First-principles data

crystal  symmetry  system  functional  remark  result
monoclinic CaCrCuS3 (0 0 1)  P2_1/m  terminated by S over S and Cr  DFT-r2SCAN  -  calculated electronic band gap of the surface 0.22 eV
tetragonal F4K2Mn (1 1 0)  I4/mmm  terminated by a half-occupied layer of F over K2MnF2, from the bulk band edges  r²SCAN+U  -  VBM depth below vacuum 5.26 eV
baddeleyite (O2Zr)  -  missing oxygen atom adjacent to a substitutional silicon impurity at the zirconium site  DFT-HSE06  some electrons of Si_Zr(-2) may be the host's own  association energy (Si_{Zr}′′ + v_{O}^× -> (Si_{Zr}–v_{O})′′, isolated defects minus complex) 0.76 eV
alpha-GeSe  -  substitutional bromine impurity at the selenium site  r²SCAN+rVV10 with HSE06 band edges  -  transition level (−/+) above E_v 1.22 eV; transition level (−/+) below E_c 0.14 eV
trigonal Cu2PdPt3 (10-10)  P-3m1  terminated by Pt (out of PtCu) over Cu (out of PtCu) and PdPt  DFT-r2SCAN  -  site-projected magnetic moment of the outermost Pd atoms 0.08 Bohr magnetons
orthorhombic Nb8O14Sr (0 1 0)  Pbam  terminated by a half-occupied layer of O over O  DFT-r2SCAN  -  surface energy γ 1.89 J m-2
orthorhombic AuSnZnZr (0 1 0)  Pmmm  terminated by AuSn over ZrZn  DFT-r2SCAN  -  work function φ 4.67 eV
monoclinic LuO9Ta3 (1 0 -1)  P2_1/m  terminated by 2 O over Lu and O  DFT-r2SCAN  -  surface energy γ 1.24 J m-2